DFT results

| formula | space group | system | theory | remark | result |
|---|---|---|---|---|---|
| OsOI₂ | No. 71 | - | vdW-DF3-opt2 | - | near-Fermi-level density of states (DOS, window half-width ≈ 0.2 eV) 0.382 states/eV per atom; mean Fermi velocity ⟨vF⟩ 5.801 10⁵ m/s |
| W₂SO₅ | No. 99 | +1.5% biaxial strain parallel to (110) | r²SCAN | without LO-TO splitting | highest optical phonon frequency at Γ 1044 cm-1 |